compound; space group; theory; bulk elastic modulus [GPa]
NaNbS2; No. 194; DFT (PBE); 77